First-principles data

| Formula | Case | Theory | Remark | Result |
|---|---|---|---|---|
| the aqueous cleavage of the Si-O bond of Si(OSi(OH)3)2F-OSi(OH)3 (a cluster model of SiO2) by OH⁻ | 3 further explicit waters, etchant at 1 mol/L, associative path | ωB97M-V/SMD//B3LYP-D4 | this method missed its lab check; no saddle was found, so a constrained structure stands in for it | Eel(TS1, Si-O formation) − Eel(separated reactants) -87.9 kJ mol⁻¹ |
| the aqueous cleavage of the Si-Si bond of SiH(SiH3)F-SiH3 (a cluster model of silicon) by NH2O⁻ | 3 further explicit waters, etchant at 1 mol/L, associative path | ωB97M-V/SMD//B3LYP-D4 | this method missed its lab check; no saddle was found, so a constrained structure stands in for it | Eel(TS1, Si-O formation) − Eel(separated reactants) -22.1 kJ mol⁻¹; electronic energy at the second saddle point (breaking Si···Si bond) with the separated reactants taken as zero -49.6 kJ mol⁻¹ |
| Si–Ge bond cleavage in SiH2(OH)-Ge(SiH3)3 (a cluster model of SiGe) by HF2⁻ in aqueous solution | with 3 extra explicit water molecules and 1 M etchant, via an associative route | ωB97M-V/SMD//B3LYP-D4 | this method missed its lab check; no saddle was found, so a constrained structure stands in for it | Eel(TS1, Si-F formation) − Eel(separated reactants) -33.8 kJ mol⁻¹ |
| the aqueous cleavage of the Si-N bond of Si(NHSiH3)2F-NHSiH3 (a cluster model of silicon nitride) by HF with H3PO4 | 3 further explicit waters, etchant at 1 mol/L, its parts already together, associative path | ωB97M-V/SMD//B3LYP-D4 | this method missed its lab check; no saddle was found, so a constrained structure stands in for it | Eel(TS1, Si-F formation) − Eel(separated reactants) -28.3 kJ mol⁻¹ |
| H3PO4-assisted water attack on Si(SiH3)3–Br (molecular model of halogen-etched silicon) with Si–Br bond rupture in aqueous solution | with 3 extra explicit water molecules and 1 M etchant, via an associative route | ωB97M-V/SMD//B3LYP-D4 | this method missed its lab check; no saddle was found, so a constrained structure stands in for it | Eel(TS1, Si-O formation) − Eel(separated reactants) -30.6 kJ mol⁻¹ |
| F⁻ attack on the germanium model cluster GeH2(GeH3)-GeH3 with Ge–Ge bond rupture in aqueous solution | 6 additional explicit water molecules, 1 M etchant, direct pathway without adduct formation | ωB97M-V/SMD//B3LYP-D4 | this method missed its lab check; no saddle was found, so a constrained structure stands in for it | electronic energy of the first transition state relative to the separated reactants (Ge-F forms and Ge-Ge breaks) 83.3 kJ/mol; electronic energy change from the separated reactants to the second transition state, in which a new Ge–O bond is formed 93.7 kJ mol⁻¹ |